DFT results

At the r²SCAN+rVV10 + transition-state theory with a kT/h prefactor level, a Si dangling bond back-bonded to three N atoms near the interface of Si₃N₄ on the polar faces of Al₀.₂₅Ga₀.₇₅N (5.1 Å into the amorphous Si3N4 from interface 2, the N face, (000-1), of Al0.25Ga0.75N against Si3N4, total charge 0, reaction: Si• + HF → Si-F + H) (remark: one path at one site in one model; a higher saddle may be missing; more than one step, with one saddle converged; not checked against measurements) shows a log10 of the zero-point-corrected reverse rate per second (at 125 °C) of 5.9 and a log10 of the zero-point-corrected reverse rate per second (at 400 °C) of 9.0.